First-principles data

Compound  Space group  System  Method  Remark  Result  expt.
Ti7O13  P-1  -  r²SCAN+rVV10//rev-vdW-DF2  not checked against measurements; has imaginary modes; open d shells are described poorly without a U  heat of formation -3.4 eV/atom  formation enthalpy -6178 kJ/mol, or -3.2016 eV/atom (298 K)
La in place of Hf at the 180° domain wall on (010) in polar orthorhombic (Pca21) HfO2  -  with the tetragonal pattern kept and the polar layers in register, charge -1, defect at (0, 0, 0) of the non-polar parent's cell, one defect per 106 Å² of wall  r²SCAN+rVV10  -  shortest bond distance around La at the energetically preferred domain-wall site 2.22 Å; net Bader charge of La at its preferred position at the wall 2.15 e; smallest La bond length, lower-energy domain 2.22 Å; net Bader charge of La in the lower-energy domain 2.14 e  -
Si (Fd-3m) doped with 1.85 at.% substitutional As (9.2×10²⁰ cm⁻³)  -  periodic dopants in the neutral charge state, lattice vectors of the r2SCAN-relaxed undoped host, spin-orbit effects omitted  LAK on r²SCAN geometries  the same calculation in HSE06 missed its lab check  electron optical mass (pristine host, rigid-band model, same carrier concentration) 0.380 mₑ; unscreened Drude plasma frequency of the pure host with equivalent rigid-band electron doping 1.83 eV  -
the reaction HCl* → Cl* + H* on Ir(111) precovered with 6.8 Cl per nm²  -  1.03 nm² cell  harmonic transition-state theory on rev-vdW-DF2  this method missed its lab check on clean surfaces' barriers; any barrier to entering the layer is left out  log10 γ (reaction probability per gas-phase collision with the surface, no blocking by the layer, 300 °C) -0.3  -
reaction Ta(Cp)* + H* → Ta* + CpH* on Al-terminated Al3Ta(110)  -  -  rev-vdW-DF2  this method missed its lab check; only an estimate, as no saddle converged  E_TS − E_IS, with the reactants adsorbed separately as the initial state 2.85 eV  -
aqueous cleavage of the Si-O bond of Si(CH=CH2)(OH)2-OSiH3 (a cluster model of a low-k film or a silane's monolayer) by water  -  +3 explicit H2O, pure H2O, associative  ωB97M-V/SMD//B3LYP-D4  this method missed its lab check; the change with temperature is unreliable  effective activation Gibbs energy at 80 °C (maximum rise above the lowest preceding minimum, reactants included) 110.1 kJ/mol; log10(k_Eyring/s⁻¹) per bond at 80 °C in pure water -3.4; effective activation Gibbs energy at 160 °C (maximum rise above the lowest preceding minimum, reactants included) 126.1 kJ/mol; log10(k_Eyring/s⁻¹) per bond at 160 °C in pure water -2.3  -
gaseous Nb(SH)5  -  name: pentakis(sulfanyl)niobium  ωB97M-V without VV10//ωB97X-D3(BJ)  not checked against measurements  isotropic static electronic polarizability 24.3 Å3  -
c-CH(O)CHCHCHCHCHCHCH/Cu(111)  -  -  rev-vdW-DF2  -  shortest adsorbate-to-substrate O–Cu bond distance 2.02 Å; shortest adsorbate-to-substrate C–Cu bond distance 2.16 Å; O-C bond length of the adsorbed species 1.43 Å; max. C-C bond length (adsorbate) 1.53 Å  -
ZnSe  F-43m  cleavage along the (110) plane, zinc and selenium in the top layer of each fracture surface, split between planes spaced 2.00 Å apart  r2SCAN  on a k-mesh that may miss the band edges  calculated E_g with the two halves rigidly pulled apart by 0.15 Å 1.80 eV; calculated E_g with the two halves rigidly pulled apart by 0.3 Å 1.75 eV; calculated E_g with the two halves rigidly pulled apart by 0.45 Å 1.71 eV; calculated E_g with the two halves rigidly pulled apart by 0.6 Å 1.67 eV; calculated E_g with the two halves rigidly pulled apart by 0.8 Å 1.62 eV; calculated E_g with the two halves rigidly pulled apart by 1.05 Å 1.56 eV  -
In single atom on freestanding 1H-MoS2 (monolayer) with a 21.8° tilt grain boundary of 5-7 dislocation cores and S-S bonds  -  at the saddle point for penetration through the sheet  r²SCAN+rVV10  -  absolute out-of-plane displacement from the sheet mid-plane 2.02 Å; electrons lost by In according to Bader charge analysis 1.16 e; nearest-neighbor In–S distance 2.40 Å; nearest-neighbor In–Mo distance 3.14 Å; energy penalty for distorting the sheet 2.50 eV  -
N dopant on the O site at the 180° (010) domain wall in orthorhombic Pca2_1 Hf0.5Zr0.5O2  -  with the tetragonal pattern reversed and the polar layers in register, which is locally Pbca, cations ordered in planes that alternate along c, at +1% biaxial strain across the polar axis, charge -1, defect at (0.25, 0.25, 0.25) of the non-polar parent's cell, 4-fold O site, one defect per 53 Å² of wall  PBEsol on r²SCAN+rVV10 geometries  not checked against measurements; uncorrected for its images' field, which can attract the wall  energy of attraction between the defect and the domain wall (negative if they repel) 0.021 eV; defect energy offset between the two domains, magnitude 0.009 eV  -
low-density a-InGaZnO4 model with ρ = 5.24 g·cm⁻³  -  O atom (bonded to 3 In and 1 Zn; 3.85 Å from the defect) at an O vacancy (charge 0; the missing O was bonded to 2 In, 1 Ga and 1 Zn; nearest metals Ga at 1.6 Å, Zn at 1.7 Å, In at 2.5 Å, In at 3.2 Å and Ga at 3.8 Å)  r2SCAN  such values missed their lab check; a learned potential made the glass  NQCC C_Q for ¹⁷O 2.36 MHz; EFG asymmetry parameter η 0.37  -
AlN(10-10), with one OH on each top Al and one H on each top N, after adsorbing 4.3 HCl per nm²  -  reaction HCl(g) → HCl(surface, split or whole), 0.93 nm² surface cell  HSE06//r²SCAN+rVV10  not checked against measurements; a rebuilt layer, which a real surface needn't reach; the starting surface has a lower form  coverage-averaged reaction energy, 0 → this coverage -0.97 eV; mean reaction energy between 2.2 nm⁻² and this coverage -1.00 eV  -
initially bare NiO(100) after substitution of 0.7 O per nm², each by 2 Cl  -  1.38 nm² surface cell  r²SCAN+rVV10  from a provisional projection  ICOHP_avg,before of retained Ni–O back bonds for surface Ni that ends up bonded to 1 added Cl -1.76 eV; post-modification mean ICOHP of surviving back bonds to O at surface Ni bonded to 1 added Cl -1.76 eV  -
α-Al2O3  R-3c  substitutional Re on the Al site  r2SCAN  -  Q_Bader(Re), q = +4 3.14 e; Q_Bader(Re), q = +3 2.89 e; Q_Bader(Re), q = +2 2.60 e; Q_Bader(Re), q = +1 2.25 e; Q_Bader(Re), q = 0 1.74 e; Q_Bader(Re), q = -1 1.16 e  -
Pca2₁ Hf0.5Zr0.5O2  -  (001) film, 0% epitaxial strain, one Hf16Zr16O64 SQS supercell  r²SCAN+rVV10  -  mass per unit volume 8.272 g/cm³; effective infrared-active mode frequency 310 cm^-1  -
3C-SiC  F-43m  substitutional Ge on the C site, BTE-RTA at 300 K, neutral defect density of 1e20 cm^-3  PBEsol (partly with r²SCAN force constants) + T-matrix and Boltzmann transport  the same calculation in r2SCAN missed its lab check; may not be converged in the phonon mesh  cut-off frequency below which phonon modes account for 50% of the lattice heat conduction 2.5 THz; phonon mean-free-path threshold below which 50% of heat conduction occurs 1200 nm  -
H at the Ir/TiN coincidence phase boundary with (111) planes facing each other and Ti-terminated TiN  -  one solute atom per 1.02 nm², with TiN strained 0.8% and 0.8% to fit a 16:13 surface-cell match at 13.9° rotation  r2SCAN  this method missed its lab check; an idealized interface, with no sites tried inside the TiN; the conductor would break within itself first  Rice-Wang change in cleavage work per impurity atom (negative when embrittling), impurity left on the Ir side of the cleaved interface -0.83 eV; ΔW_sep per unit area, solute staying with the Ir slab on separation -0.13 J/m2  -
amorphous In-Ga-Zn oxide (In:Ga:Zn = 2:1:1)  -  In atom (neighbours O at 2.05, 2.07, 2.10, 2.10 and 2.34 Å; nearest metal Ga at 3.12 Å; 5.44 Å from the defect) at an O vacancy (charge +1; the missing O was bonded to 3 In and 1 Zn; nearest metals Zn at 1.9 Å, In at 2.0 Å, In at 2.4 Å, In at 2.7 Å and Zn at 3.5 Å)  HSE06 on r²SCAN geometries  not checked against measurements; a learned potential made the glass; this method's Ga and In couplings were 30 to 70% too small in two measured radicals; the isotropic part lacks core polarization; this form is never the stable one in HSE06  A_iso(¹¹⁵In) 47.2 MHz; principal value of A(¹¹⁵In) with the smallest magnitude 45.4 MHz; principal value of A(¹¹⁵In) with the second-largest magnitude 45.6 MHz; principal hyperfine parameter A_ii of ¹¹⁵In (largest in magnitude) 50.6 MHz  -
gas-phase reaction HfCp2Cl2 + Si(OH)(NH2)3 → Hf(OSi(NH2)3)Cp2Cl + HCl  -  second reactant: a molecular model of a silanol on nitride; surface modeled: silicon nitride  PW6B95-D3(BJ)//ωB97X-D3(BJ)  not checked against measurements; the saddle lies below the separated products  ΔH‡ (298 K, singlet path, vs. separated reactants) -6.7 kJ/mol  -
Ni at the Σ7 (321)[-111] symmetric tilt grain boundary in bcc W  -  1.06 solute atoms per nm²  r2SCAN  this method missed its lab check  segregation energy at the most stable site, relative to the most stable site in bulk W (negative = bound) -1.43 eV  -
Co at the coincidence-site interface formed by Ru(0001) and 3C-SiC(111) with Si termination  -  one solute atom per 0.76 nm², with SiC strained 1.4% and 1.4% to fit a 4:3 surface-cell match at 30° rotation  r2SCAN  not checked against measurements; an idealized interface, with no sites tried inside the SiC  free-surface segregation energy of a substitutional solute in ruthenium, segregated to the Ru fracture surface (negative if bound) -0.44 eV  -
the gas-phase ligand exchange Ta(CH3)3Cl2 + AlH3 → TaH(CH3)3Cl + AlH2Cl  -  -  ωB97X-D3(BJ)  -  ΔS_rxn at 298 K and 1 bar 20.8 J/(mol K); reaction zero-point energy change ΔE_ZPE 5.2 kJ/mol  -
L12 LaPb3  Pm-3m  -  RPBE + Boltzmann transport with electron-phonon scattering  the same calculation in r2SCAN missed its lab check  intrinsic (phonon-limited) resistivity ρ at 295 K 24.8 μΩ·cm; EMFP at 295 K (ρλ product / phonon-limited resistivity) 4.46 nm  -
diamond-cubic Ge  Fd-3m  Nb on Ge's site  r²SCAN with HSE06 band edges  an unsure finite-size correction; a charge may not be stable; unreliable, as a larger cell changes the relaxation energy greatly; this method missed its lab check on levels  mean phonon energy E_ph for capture of a hole by the -1 charge state 17 meV  -
aqueous [AlCl2(H2O)4]⁺  -  octahedral, singlet  B3LYP-D4/C-PCM with no outer waters  a structure keeps a stray imaginary mode  highest harmonic frequency 3793 cm^-1  -
gaseous Zn(OH)(acac)  -  name: (acetylacetonato)(hydroxo)zinc  r²SCAN-D4//ωB97X-D3(BJ)  not checked against measurements  VIE 8.60 eV; AIE 8.45 eV; adiabatic EA 0.47 eV; first VDE of the corresponding monoanion 0.70 eV  -
amorphous In-Ga-Zn-O (In:Ga:Zn = 10:1:1)  -  O atom (neighbours Zn at 1.98 Å (which has 5 O), In at 2.13 Å (6 O), In at 2.15 Å (6 O), In at 2.22 Å (7 O)), quenched, defect-free, sample ID 3, 1 eV broadening applied, energy calibrant: measured ZnO peak  r²SCAN with half a core hole  such values missed their lab check; a learned potential made the glass  O K-edge onset energy (σ = 0.25 Mb) 531.53 eV; O K-edge XAS intensity-weighted average energy (IWAE, 528–548 eV) 538.79 eV; O K-edge XAS peak position (1st of 2 peaks) 533.9 eV; energy of the 2nd of 2 maxima in the oxygen K-edge X-ray absorption spectrum 539.5 eV  -
B2 LaTl  -  cell and coordinates from the r²SCAN meta-GGA  PBEsol + Boltzmann transport with a constant mean free path  not checked against measurements  transverse orbital magnetoresistance Δρ/ρ at Bλ = 100 T nm (averaged over three axes) 1.1 %; transverse orbital magnetoresistance Δρ/ρ at Bλ = 1000 T nm (averaged over three axes) 41 %; orbital Δρ/ρ (B ∥ I, three-axis average, Bℓ = 100 T nm) 0.51 %; orbital Δρ/ρ (B ∥ I, three-axis average, Bℓ = 1000 T nm) 15 %  -
amorphous In-Ga-Zn-O (In:Ga:Zn = 1:1:2)  -  O atom (bonded to 1 In and 2 Ga; to 1 In, 2 Ga and 1 Zn without the defect; 3.00 Å from the defect) at interstitial H (charge +1; as a hydroxyl; nearest metals Zn at 2.3 Å, Zn at 2.6 Å, Zn at 2.6 Å, In at 2.7 Å and In at 2.8 Å)  r2SCAN  not checked against measurements; a learned potential made the glass; without the cell's charged background, about 0.2 eV higher per unit of positive charge; with the core hole its sign may differ  ΔE_B(O 1s, initial state) with respect to the pristine-film O average 0.37 eV; initial-state chemical shift of the O 1s XPS binding energy from the same atom's defect-free value -0.16 eV  -
ordered Hf0.5Zr0.5O2  Pc  H interstitial defect paired with a Hf monovacancy, polar orthorhombic polymorph, Hf/Zr ordered in alternate (001) layers, net charge -3, local symmetry C1  r2SCAN  -  bond length r(H–O) in the defect centre 0.967 Å; H...O separation between the hydrogen of the defect and the closest acceptor it points towards 2.36 Å; total spin moment m_spin 0 Bohr magnetons  -
gas-phase IrBr(CO)3 fragmentation yielding IrBr(CO)2 and CO  -  -  ωB97M-V//ωB97X-D3(BJ)  not checked against measurements  bond cleavage energy at 0 K 1.52 eV  -